an extra In atom in organosilicate glass (SiCOH) with one methyl group to three Si, Fermi level at mid-gap by DD-PBE0 on r2SCAN geometries (remark: not checked against measurements; the glass is a bond-switching model) → lowest-energy charge state 1 e
an extra Al atom in hydrogenated amorphous silicon carbide (SiC:H) with 42% H, Fermi level at mid-gap by PBEsol on r2SCAN geometries (remark: not checked against measurements; the glass is a bond-switching model; no lower charge was tried) → lowest-energy charge state 0.00 e
an extra Li atom in amorphous In2O3, Fermi level at mid-gap by r2SCAN+rVV10 on r2SCAN geometries (remark: not checked against measurements; a learned potential made the glass) → lowest-energy charge state 1 e
excess Na atom in non-crystalline Ta2O5, E_F halfway between the valence and conduction band edges by r2SCAN+rVV10 on r2SCAN geometries (remark: not checked against measurements; a learned potential made the glass) → lowest-energy charge state 1 e
excess Rb atom in non-crystalline InGaZnO4, E_F halfway between the valence and conduction band edges by PBEsol on r2SCAN geometries (remark: not checked against measurements; a learned potential made the glass) → lowest-energy charge state 1 e
excess Li atom in non-crystalline La2Si2O7, E_F halfway between the valence and conduction band edges by HSE06 on r2SCAN geometries (remark: not checked against measurements; a learned potential made the glass) → lowest-energy charge state 1 e
an extra Li atom in silicon-rich hydrogenated amorphous silicon nitride (SiN:H) with 13% H, Fermi level at mid-gap by PBEsol on r2SCAN geometries (remark: not checked against measurements; the glass is a bond-switching model) → lowest-energy charge state 1 e
excess Cu atom in non-crystalline As2Se3, E_F halfway between the valence and conduction band edges by r2SCAN+rVV10 on r2SCAN geometries (remark: the same calculation in r2SCAN missed its lab check; a learned potential made the glass; no lower charge was tried; the guest binds to a flaw of the glass in some cells) → lowest-energy charge state -1 e